Calculated properties

B2GP-PLYP-D3(BJ)//ωB97X-D3(BJ) run on gaseous Ir(CNMe), name: (methyl isocyanide)iridium (remark: not checked against measurements) finished: first vertical ionization energy = 7.49 eV, AIE = 7.47 eV
HSE06 + Boltzmann transport with a constant relaxation time run on Ti2Cu (space group I4/mmm), r2SCAN-optimized geometry (remark: the same calculation in r2SCAN missed its lab check on Hall coefficients for a constant mean free path) finished: 295 K ordinary Hall coeff. (low field, B along a, − for electrons, + for holes) = 7.02 ×10⁻¹⁰ m³/C, RH (ordinary, B → 0, B ∥ c, T = 295 K, negative if electron-like) = 0.743 ×10⁻¹⁰ m³/C, direction-averaged ordinary low-field Hall coefficient RH at 295 K (negative for electrons) = 4.93 ×10⁻¹⁰ m³/C
r2SCAN-D4//ωB97X-D3(BJ) run on gas-phase dissociative ionization e⁻ + NbMe3 → NbMe2 + CH3⁺ + 2 e⁻ (remark: not checked against measurements) finished: minimum energy thermochemically required for the reaction at 0 K = 12.78 eV
r2SCAN+rVV10 run on freestanding (111)-oriented monoclinic HfO2 (P21/c) thin film with a thickness of 3 cation layers, lateral cell dimensions optimized, as-cut areas used, no adsorbates (remark: the same calculation in HSE06 missed its lab check; the k-mesh can miss a band edge) finished: bulk-referenced ionization potential (average of the two surfaces) = 7.37 eV